- bare tungsten(110), HfCl4 adsorbed on a full inhibitor layer of acetone (bound by acetone → C3H5O* + ½ H2; 4.7 per nm²), 1.48 nm² surface unit cell: transition-state theory on optB88-vdW//r2SCAN+rVV10 (remark: not checked against measurements; the adsorbed precursor has a lower state, perhaps behind a barrier; with estimated vibrations) log10 of the rate constant of molecular desorption in s⁻¹ (150 °C) 11.1, log10 of the rate constant of molecular desorption in s⁻¹ (250 °C) 12.2, log10 of the rate constant of molecular desorption in s⁻¹ (350 °C) 12.9
- amorphous HfO₂ surface with an OH density of 6.7 nm⁻², tetrakis(dimethylamido)hafnium adsorbed on a full inhibitor layer of 1,2,4-triazole (bound by triazole + OH* → C2H2N3* + H2O; 4.2 per nm²), less one molecule per cell,, 1.19 nm² surface unit cell: transition-state theory on optB88-vdW//r2SCAN+rVV10 (remark: not checked against measurements; one patch of a glass that a learned potential made; with estimated vibrations) log10 of the rate constant of molecular desorption in s⁻¹ (150 °C) 9.4, log10 of the rate constant of molecular desorption in s⁻¹ (250 °C) 12.3
- wurtzite CoO(0001) with 5.7 bridging OH per nm² (a model of cobalt's native oxide), carrying the product of O-H* + Mo(NtBu)2(NMe2)2 → O-Mo(NtBu)2(NMe2)* + HNMe2, H2 adsorbed, 1.40 nm² surface unit cell: transition-state theory on HSE06-D3(BJ)//r2SCAN+rVV10 (remark: not checked against measurements; the reference surface relaxed to a lower form) log10 of the rate constant of molecular desorption in s⁻¹ (150 °C) 12.4, log10 of the rate constant of molecular desorption in s⁻¹ (250 °C) 12.4, log10 of the rate constant of molecular desorption in s⁻¹ (350 °C) 12.3, log10 of the rate constant of molecular desorption in s⁻¹ (450 °C) 12.3
- (110)-oriented silicon terminated with one hydrogen per topmost surface atom, (cyclopentadienyl)tris(dimethylamido)hafnium adsorbed, 1.25 nm² surface unit cell: transition-state theory on HSE06-D3(BJ)//r2SCAN+rVV10 (remark: not checked against measurements) log10 of the rate constant of molecular desorption in s⁻¹ (150 °C) 11.5, log10 of the rate constant of molecular desorption in s⁻¹ (250 °C) 13.0
- 4H-SiC(0001) slab with every top-layer silicon atom terminated by one hydrogen atom, MoCl5 adsorbed, 0.98 nm² surface unit cell: transition-state theory on HSE06-D3(BJ)//r2SCAN+rVV10 (remark: not checked against measurements; on the hexagonally stacked one of this polytype's two terraces) log10 of the rate constant of molecular desorption in s⁻¹ (150 °C) 11.1, log10 of the rate constant of molecular desorption in s⁻¹ (250 °C) 12.2, log10 of the rate constant of molecular desorption in s⁻¹ (350 °C) 12.9
- bare copper(111), HfCl4 adsorbed on a full inhibitor layer of imidazole (bound by imidazole → C3H3N2* + ½ H2; 6.1 per nm²), 1.48 nm² surface unit cell: transition-state theory on optB88-vdW//r2SCAN+rVV10 (remark: not checked against measurements; with estimated vibrations) log10 of the rate constant of molecular desorption in s⁻¹ (150 °C) 11.0, log10 of the rate constant of molecular desorption in s⁻¹ (250 °C) 12.1, log10 of the rate constant of molecular desorption in s⁻¹ (350 °C) 12.8
- amorphous SiO2 with 4.1 OH per nm², TiBr4 adsorbed on a full inhibitor layer of (dimethylamino)trimethylsilane (bound by SiMe3(NMe2) + H* → SiC3H9* + C2H7N; 2.8 per nm²), 1.45 nm² cell: transition-state theory on optB88-vdW//r2SCAN+rVV10 (remark: not checked against measurements; one patch of a glass that a learned potential made; the slab has a lower form; with estimated vibrations) log10 of the rate constant of molecular desorption in s⁻¹ (250 °C) 11.8, log10 of the rate constant of molecular desorption in s⁻¹ (400 °C) 13.0
- bare ruthenium(0001), bis(ethylcyclopentadienyl)ruthenium adsorbed on a full inhibitor layer of octylphosphonic acid (bound by OctPO3H2 → PC8H18O3* + ½ H2; 5.7 per nm²), 1.57 nm² surface unit cell: transition-state theory on optB88-vdW//r2SCAN+rVV10 (remark: not checked against measurements; with estimated vibrations) log10 of the rate constant of molecular desorption in s⁻¹ (150 °C) 11.8, log10 of the rate constant of molecular desorption in s⁻¹ (250 °C) 13.0